Computed values

adsorbate-free Mo(110), surface Mo atom (bonded to 10 Mo, and to Zn of the adsorbate; level with the adsorbate-free surface's top heavy atom; one of 4 alike) beside the adsorbed product of the step ZnEt* → Zn* + Et* (earlier: ZnEt2 dissociates at its bond to Et), surface concentration Γ = 0.89 nm⁻² by r²SCAN ΔSCF on r²SCAN+rVV10 geometries (remark: its lab check passed, but had no case like this; the product may have lower forms) -> core-level Mo 3d5/2 binding energy (from the Fermi level, calibrated to one measured line) 227.58 eV, core-level Mo 3d5/2 binding-energy shift (relative to the substrate's own line) -0.31 eV, initial-state part of the Mo 3d5/2 shift (relative to the substrate's own line) -0.22 eV, final-state (screening) part of the Mo 3d5/2 shift (relative to the substrate's own line) -0.09 eV